Simulation summary

CuAgTe4O10 (P-1)
functional: rVV10
formation energy from the elements: -0.94 eV/atom

CdZnSSe (P-6m2)
functional: HSE06
formation energy from the elements: -0.57 eV/atom

Ba2La2O2Se3 (C2/m)
functional: PBEsol
formation energy from the elements: -2.51 eV/atom

TaMoNb4W6 (I4/mmm)
functional: PET-MAD-S 1.6 (machine-learned potential)
formation energy from the elements: -0.02 eV/atom